Relaxed structures from a DFT study of an O vacancy near the interface of monoclinic ZrO2(001) on amorphous SiO2

They can include metastable forms and reference structures, such as a clean host or a free molecule. Learned potentials proposed many of the starting structures, and made any amorphous part.

A periodic cell (O355Si78Zr100, charge +1, net moment 1 μB), relaxed in HSE06:
533
Lattice="11.6852 11.6515 0 -11.4247 11.6515 0 0 0 26.6745" pbc="T T T"
O 0.565 4.119 0.1
O 2.913 8.665 0.126
O -3.514 8.89 0.128
O 8.006 8.881 0.129
O -8.053 11.412 0.122
O 3.48 11.414 0.098
O 0.69 15.775 0.096
O 3.031 20.361 0.134
O -0.928 1.838 0.163
O 1.172 6.833 0.233
O -0.812 13.501 0.151
O 1.319 18.466 0.24
O -5.187 15.824 0.343
O 6.376 15.829 0.35
O 0.625 9.415 0.528
O 2.946 13.949 0.546
O -8.573 13.957 0.527
O 0.737 21.041 0.545
O -1.783 5.361 0.567
O -1.674 17.009 0.565
Zr -5.773 11.433 0.653
Zr 5.767 11.494 0.681
O -3.893 11.898 0.66
O 7.653 11.913 0.671
O -6.076 7.077 0.829
O 5.378 7.012 1
Zr -1.454 9.087 1.014
Zr 3.683 18.479 1.02
Zr -1.337 20.731 1.013
Zr 3.439 6.895 1.115
Zr 0.829 2.246 1.281
Zr -3.711 4.517 1.276
Zr 0.946 13.918 1.273
Zr -3.578 16.171 1.271
Zr -2.216 12.445 1.436
Zr 9.337 12.446 1.444
Zr -6.572 14.773 1.388
Zr 4.919 14.872 1.424
Zr 0.145 5.627 1.613
Zr -9.11 10.18 1.591
Zr 2.442 10.222 1.595
Zr 0.282 17.297 1.626
Zr -4.672 8.037 1.699
Zr 6.855 8.041 1.703
O -10.189 11.984 1.82
O 1.357 11.986 1.827
O -3.032 14.364 1.844
O 8.535 14.366 1.845
O 3.814 16.58 1.807
O -5.633 9.799 1.91
O 5.903 9.802 1.905
O -0.76 7.427 2.063
O -0.682 19.077 2.056
O -1.346 10.794 2.436
O 10.212 10.792 2.444
O -5.908 13.102 2.374
O 5.655 13.136 2.399
O -3.727 6.219 2.49
O -3.629 17.863 2.485
O 0.944 3.824 2.595
O -8.234 8.456 2.617
O 3.301 8.499 2.634
O 1.055 15.478 2.587
O 1.948 6.265 2.726
O -2.829 8.728 2.745
O 8.69 8.734 2.746
O -0.615 1.765 2.786
O -7.648 11.056 2.83
O 3.912 11.074 2.817
O -0.492 13.419 2.785
O 1.884 17.982 2.837
O -5.06 15.682 2.854
O 6.512 15.703 2.867
O -7.816 14.594 3.191
O -1.097 5.177 3.265
O 1.257 9.836 3.303
O -3.214 12.226 3.318
O 8.349 12.231 3.326
O 3.702 14.533 3.266
O -1 16.827 3.268
O 1.401 21.486 3.31
O -5.599 7.653 3.532
O 5.989 7.689 3.578
Zr -11.191 11.662 3.707
Zr 0.359 11.676 3.712
Zr -4.187 13.98 3.746
Zr 7.341 13.972 3.737
Zr 2.799 16.315 3.748
Zr 2.63 4.61 3.84
Zr -1.957 7.041 3.756
Zr -6.659 9.439 3.79
Zr 4.909 9.455 3.799
Zr -1.838 18.695 3.756
Zr -7.413 12.735 4.043
Zr -2.802 10.403 4.125
Zr 8.754 10.4 4.128
Zr 4.144 12.735 4.063
Zr -0.616 3.384 4.205
Zr -5.169 5.748 4.209
Zr 1.805 8.033 4.18
Zr -0.46 15.054 4.198
Zr -5.047 17.399 4.194
Zr 1.932 19.666 4.172
O -9.454 12.478 4.436
O -2.611 3.07 4.549
O 4.363 5.447 4.465
O -4.82 10.114 4.495
O 6.731 10.153 4.49
O 2.096 12.448 4.458
O 4.513 17.083 4.522
O -0.194 7.595 4.61
O -2.476 14.721 4.55
O -0.089 19.269 4.61
O -5.529 13.007 5.05
O -0.925 10.662 5.079
O 10.633 10.664 5.081
O 6.035 13.001 5.071
O 1.448 15.335 5.146
O -3.148 17.648 5.147
O 1.298 3.671 5.164
O -3.265 5.996 5.15
O -7.875 8.34 5.199
O 3.674 8.333 5.198
O -0.284 1.482 5.389
O 2.094 6.123 5.438
O -2.48 8.449 5.409
O -7.109 10.828 5.384
O 4.446 10.814 5.394
O -0.159 13.139 5.387
O -4.741 15.468 5.424
O 6.815 15.463 5.434
O -2.37 20.109 5.413
O 2.244 17.782 5.451
O 1.387 9.067 5.935
O 3.757 13.733 5.942
O -7.806 13.776 5.893
O -0.975 4.435 5.999
O -3.199 11.418 5.95
O 8.36 11.407 5.963
O -0.839 16.09 5.996
O 1.514 20.711 5.954
O 6.002 6.636 6.089
O -5.538 6.656 6.091
Zr 1.617 1.747 6.347
Zr -5.203 11.05 6.34
Zr 6.355 11.059 6.348
Zr 1.748 13.406 6.342
Zr -3.002 4.092 6.406
Zr 3.971 6.42 6.424
Zr -0.598 8.691 6.397
Zr -2.866 15.75 6.4
Zr 4.106 18.061 6.429
Zr -0.47 20.338 6.397
Zr -1.439 12.081 6.747
Zr -6.062 14.435 6.742
Zr 0.768 5.115 6.85
Zr -3.785 7.411 6.83
Zr -8.409 9.739 6.785
Zr 3.149 9.747 6.793
Zr 10.117 12.076 6.753
Zr 5.493 14.433 6.757
Zr 0.917 16.764 6.83
Zr -3.662 19.063 6.823
O -4.758 9.204 7.142
O 6.783 9.199 7.135
O -9.371 11.549 7.078
O 2.179 11.545 7.087
O 4.404 4.579 7.166
O -2.364 13.92 7.18
O 9.192 13.916 7.184
O 4.551 16.232 7.191
O -0.127 6.924 7.29
O 0.001 18.569 7.284
O -0.593 10.374 7.673
O -5.182 12.725 7.68
O 6.378 12.723 7.695
O -0.462 22.024 7.679
O 1.651 3.395 7.759
O -2.92 5.716 7.812
O -7.522 8.035 7.805
O 4.03 8.032 7.802
O 1.787 15.047 7.757
O -2.793 17.368 7.805
O 0.124 1.291 8.003
O -6.707 10.601 7.972
O 4.845 10.601 7.98
O 0.252 12.944 8.001
O -4.333 15.306 8.033
O 7.228 15.304 8.043
O 2.483 5.962 8.075
O -2.105 8.258 8.081
O 2.617 17.613 8.081
O -1.98 19.907 8.081
O 2.018 9.38 8.534
O -2.541 11.742 8.548
O 2.157 21.037 8.54
O 9.017 11.74 8.557
O -7.128 14.106 8.556
O 4.438 14.11 8.579
O -0.32 4.753 8.669
O -4.835 7.098 8.726
O 6.716 7.097 8.721
O -0.187 16.402 8.662
Zr -10.447 11.209 8.935
Zr 1.108 11.212 8.934
Zr 3.351 4.248 9.02
Zr -5.831 8.885 8.993
Zr 5.726 8.884 8.995
Zr 8.115 13.548 8.958
Zr -3.442 13.55 8.951
Zr 3.483 15.901 9.028
Zr -1.241 6.579 9.138
Zr -1.106 18.225 9.129
Zr -6.689 12.265 9.317
Zr 4.867 12.266 9.327
Zr 0.16 2.925 9.428
Zr -2.103 9.931 9.391
Zr 9.454 9.925 9.394
Zr 0.288 14.581 9.422
Zr -4.396 5.26 9.483
Zr 2.511 7.627 9.495
Zr -4.264 16.911 9.475
Zr 2.643 19.279 9.493
O -8.693 11.909 9.707
O 2.862 11.905 9.712
O -4.093 9.609 9.775
O 7.461 9.608 9.776
O -1.834 2.446 9.935
O -1.708 14.098 9.93
O -6.279 16.586 9.905
O 5.278 16.586 9.914
O 0.538 7.165 9.969
O 0.669 18.82 9.964
O -0.225 10.233 10.232
O -0.092 21.884 10.235
O -4.797 12.515 10.283
O 6.76 12.515 10.293
O 2.028 3.215 10.351
O -2.536 5.426 10.448
O -7.111 7.813 10.429
O 4.444 7.812 10.426
O 2.155 14.865 10.352
O -2.406 17.069 10.434
O 0.482 0.998 10.611
O -6.359 10.308 10.56
O 5.199 10.309 10.566
O 0.61 12.649 10.61
O -4.021 14.971 10.573
O 7.539 14.971 10.581
O 2.867 5.642 10.671
O 2.999 17.292 10.675
O -1.77 7.969 10.788
O -1.641 19.617 10.791
O 2.123 8.922 11.14
O -7.075 13.291 11.1
O 4.48 13.288 11.109
O 2.253 20.571 11.144
O 9.035 11.047 11.181
O -2.52 11.05 11.178
O -0.219 3.908 11.301
O -0.093 15.561 11.297
O -4.804 6.189 11.58
Zr -9.084 12.868 11.588
Zr 2.468 12.869 11.589
Zr -2.142 15.312 11.643
O -4.672 17.842 11.58
Zr -2.268 3.658 11.65
Zr 4.75 5.971 11.675
Zr -4.433 10.546 11.659
Zr 7.122 10.548 11.664
Zr 4.879 17.621 11.68
Zr 0.113 8.322 11.765
Zr -5.252 13.877 11.827
Zr 6.304 13.877 11.834
Zr 0.241 19.97 11.765
Zr -7.681 9.543 11.934
Zr 3.873 9.549 11.937
Zr -0.725 11.636 11.887
Zr 10.831 11.634 11.887
Zr 1.569 4.634 12.078
Zr 1.696 16.282 12.076
O -3.959 8.84 12.427
O 7.595 8.843 12.435
O -8.511 11.23 12.369
O 3.042 11.232 12.376
Zr -3.084 7.102 12.467
O -6.39 15.529 12.533
O 5.166 15.531 12.54
Zr -2.955 18.758 12.48
O 1.473 6.937 12.605
O 1.6 18.581 12.603
O -0.479 9.918 12.732
O -0.352 21.567 12.732
O 2.571 2.919 12.91
O -4.182 12.346 12.922
O 7.377 12.344 12.928
O -1.738 13.305 12.88
O 9.82 13.305 12.881
O 2.7 14.568 12.908
O -7.547 7.78 13.042
O 4.014 7.786 13.04
O -2.123 4.979 13.15
O -6.061 10.616 13.126
O 5.49 10.618 13.135
O -3.756 14.747 13.084
O 7.801 14.745 13.091
O -2.001 16.637 13.143
O -0.991 7.119 13.246
O -10.746 12.264 13.223
O 0.808 12.271 13.225
O 3.308 5.458 13.305
O 3.434 17.102 13.309
O -0.862 18.771 13.251
Si 2.73 6.947 13.62
O -6.636 13.26 13.649
O 4.927 13.266 13.65
Si -7.39 14.776 13.593
Si 4.162 14.776 13.594
Si 2.855 18.591 13.62
O 0.474 4.835 13.68
Si -3.141 13.374 13.7
Si 8.418 13.372 13.704
O 0.598 16.48 13.676
Si -0.882 5.627 13.989
Si -0.757 17.275 13.986
O 1.584 9.878 14.307
Si -6.381 11.71 14.275
Si 5.175 11.718 14.28
O 1.707 21.515 14.303
O -3.413 7.006 14.443
Si -10.746 11.326 14.528
Si 0.809 11.337 14.533
O -3.277 18.667 14.461
O 2.301 7.461 15.096
O -0.696 11.058 15.118
O 10.861 11.055 15.119
O -7.635 11.151 15.082
O 3.916 11.184 15.095
O 4.094 15.236 15.094
O -7.443 15.253 15.089
O 2.421 19.099 15.096
O -3.233 13.345 15.322
O 8.33 13.344 15.326
O -5.291 11.899 15.437
O 6.269 11.904 15.438
O -1.042 5.413 15.588
Si 1.632 8.858 15.582
O -0.921 17.049 15.582
Si 1.751 20.495 15.58
O -2.481 9.136 15.676
O 9.06 9.152 15.695
O -9.932 11.985 15.783
O 1.613 11.997 15.794
Si -3.242 7.703 15.876
Si -3.099 19.356 15.898
O 0.101 8.724 16.06
Si -1.099 9.829 16.107
O 0.219 20.364 16.057
Si -0.971 21.482 16.112
Si -8.637 11.169 16.33
Si 2.913 11.191 16.344
Si -4.533 13.028 16.292
Si 7.026 13.035 16.293
O -4.691 7.914 16.534
O -5.435 14.369 16.534
O 6.129 14.381 16.524
O 6.885 7.878 16.584
Si -6.821 15.228 16.566
Si 4.74 15.237 16.561
O -9.042 9.629 16.69
O 2.52 9.646 16.695
O 4.897 16.798 16.926
O 4.772 5.128 16.964
Si -1.203 5.858 17.132
O -2.446 6.882 17.05
Si -1.047 17.503 17.126
O -2.267 18.554 17.06
O -7.958 14.56 17.488
O 3.624 14.579 17.513
O 0.148 6.592 17.629
O -1.219 10.408 17.592
O 10.358 10.411 17.598
O -8.009 11.915 17.6
O 3.534 11.935 17.62
O 0.329 18.202 17.606
O -6.911 7.722 17.74
O 4.63 7.721 17.714
O -4.197 12.389 17.735
O 7.354 12.394 17.738
Si -5.412 8.352 17.894
Si 6.123 8.356 17.907
O -5.194 9.943 18.001
O 6.347 9.949 17.977
Si 4.203 6.187 18.053
Si 4.359 17.831 18.056
O 2.615 6.082 18.226
O -1.428 4.682 18.266
O -1.292 16.331 18.26
O 2.779 17.714 18.286
Si -8.372 13.291 18.38
Si 3.2 13.315 18.406
O 1.484 1.627 18.726
Si -4.475 11.163 18.785
Si 7.073 11.157 18.774
O 1.631 13.331 18.755
Si 1.179 6.434 18.854
Si 1.324 18.071 18.866
Si -1.42 10.703 19.153
Si 10.13 10.693 19.157
O -4.85 7.728 19.295
O 6.624 7.772 19.35
O 4.926 5.757 19.43
O -3.022 10.799 19.43
O 8.523 10.777 19.413
O 5.135 17.365 19.391
O -0.632 12.062 19.515
O 10.9 12.055 19.538
Si -0.749 4.395 19.743
O 1.268 7.798 19.697
O -7.453 13.366 19.686
O 4.129 13.377 19.708
Si -0.635 16.052 19.747
O 1.386 19.447 19.69
O 0.625 5.254 19.811
O 0.74 16.908 19.826
Si 0.379 1.456 19.901
O -5.545 11.518 19.942
O 6.009 11.506 19.938
Si 0.512 13.126 19.91
O -0.381 2.861 20.038
O -0.734 9.519 20.028
O -0.611 21.162 20.035
O -0.273 14.519 20.063
Si -5.363 6.469 20.167
Si 6.114 6.506 20.213
O -4.13 5.473 20.403
O -4.066 17.167 20.422
O -9.734 10.194 20.516
O 1.825 10.202 20.514
Si 0.71 9.015 20.57
Si 0.836 20.659 20.575
Si -6.603 12.462 20.707
Si 4.967 12.451 20.722
O -1.631 16.499 20.946
O -1.716 4.822 20.971
O -10.242 12.632 21.249
O 1.311 12.637 21.256
O -5.646 13.463 21.521
Si -3.174 4.993 21.61
O -6.008 6.866 21.611
Si -9.34 11.319 21.629
Si 2.218 11.325 21.628
O -7.739 11.65 21.575
O 3.819 11.645 21.576
O 5.941 13.408 21.571
Si -3.079 16.687 21.603
O 5.475 6.875 21.668
O 0.558 8.58 22.131
O 5.407 15.899 22.108
O 0.687 20.222 22.135
O 7.912 15.231 22.2
O -3.684 15.278 22.193
O -6.214 15.916 22.186
Si -5.182 14.688 22.435
Si 6.402 14.668 22.442
Si 5.242 17.4 22.698
Si 5.083 5.768 22.782
O -3.172 6.16 22.761
O -3.05 17.857 22.753
O -9.802 10.693 23.077
O 1.763 10.697 23.076
O 3.752 17.528 23.249
O 3.637 5.953 23.441
Si 0.79 9.433 23.481
Si 0.912 21.077 23.487
O -5.308 14.056 23.934
O -5.458 5.887 23.975
O 6.216 14.13 23.969
O -5.304 17.536 24.012
Si -4.041 6.622 24.062
O -0.626 9.925 24.059
Si -3.907 18.306 24.066
O -0.513 21.569 24.051
O -4.275 8.198 24.311
O 7.244 8.225 24.317
O -1.192 12.361 24.446
O -0.229 3.001 24.534
O 1.763 4.627 24.464
O 10.371 12.351 24.452
O -0.082 14.663 24.524
O 1.886 16.335 24.461
O -3.139 10.466 24.572
O 8.402 10.478 24.581
O 1.386 8.504 24.671
O -7.839 13.027 24.673
O 3.691 13.105 24.678
Si 3.393 16.841 24.677
O 1.498 20.154 24.682
Si 3.266 5.095 24.769
O -0.689 5.544 24.86
Si -1.622 10.859 24.895
Si 9.925 10.852 24.897
Si -6.546 14.008 24.945
O -0.574 17.197 24.86
Si 4.975 14.093 24.982
O -7.194 15.469 24.973
O 4.327 15.562 25.048
Si 0.364 4.368 25.162
Si 0.497 16.037 25.16
Si -0.345 1.618 25.314
Si -4.138 9.446 25.348
Si -0.219 13.282 25.305
O -3.27 6.057 25.379
Si 7.39 9.472 25.359
O -3.144 17.737 25.379
O -5.482 10.229 25.759
O 6.058 10.269 25.784
O -10.257 12.744 25.761
O 1.283 12.739 25.753
O 3.599 17.871 25.849
Si -1.735 6.259 25.861
Si -1.61 17.914 25.867
O 3.434 5.883 26.132
O -1.298 7.773 26.104
Si -8.623 12.735 26.064
Si 2.917 12.756 26.062
O -1.177 19.429 26.106
Si 1.385 8.31 26.268
Si 1.53 19.949 26.281
O -6.107 13.443 26.419
O 5.402 13.492 26.446
O -1.487 10.841 26.515
O 10.058 10.839 26.518
